Calculated properties

BMe3 adsorbed on amorphous SiO2 with 4.1 OH per nm², coverage 0.69 per nm², intact; ωB97M-V//r2SCAN+rVV10 (remark: the same calculation in r2SCAN+rVV10 missed its lab check; one small patch, and a learned potential made the glass; the surface is metastable, as it has a lower form); adsorption energy, negative when adsorption is favourable -0.63 eV